- SiO2(101) (α-cristobalite, 4.9 single silanols/nm²), reaction O-SiH2(NEt2)* + H2O → O-SiH(NEt2)(OH)* + H2 (co-reactant's ligand exchange; following O-H* + SiH2(NEt2)2 → O-SiH2(NEt2)* + HNEt2; the grafted Si is bonded to one O of the surface), 1.63 nm² supercell: HSE06-D3(BJ)//r2SCAN+rVV10 with a ωB97M-V cluster correction (remark: r2SCAN+rVV10 missed its lab check on barriers; a higher saddle may lie on the way) E_act (adsorbed reactants → TS) 1.78 eV, ΔE_TS (vs. separated reactants) 1.06 eV, ΔE‡_rev (adsorbed products → TS) 1.71 eV